NbSnS3Se (space group P3m1, No. 156), Bi_Sn center (next to 6 S), on 1 of 6 sublattice sites by MACE-MPA-0 (machine-learned potential) (remark: doubtful: it includes the strain energy of another functional's geometry) → substitution energy 1.17 eV
Fr2PdSe2 (space group Immm, No. 71), P_Se center, on 1 of 14 sublattice sites by r2SCAN+D3(BJ)-ATM (remark: doubtful: it includes the strain energy of another functional's geometry) → substitution energy 1.65 eV
Sr2MgAl7 (space group P-4m2), Ge substituting for Al (site 3 of 5), 1 in 28 by r2SCAN+rVV10 (remark: doubtful: it includes the strain energy of another functional's geometry) → substitution energy 0.03 eV
Ti2NbSn (space group P4/mmm, No. 123), Ta_Ti center, on 1 of 16 sublattice sites by HSE06 hybrid DFT → substitution energy 0.20 eV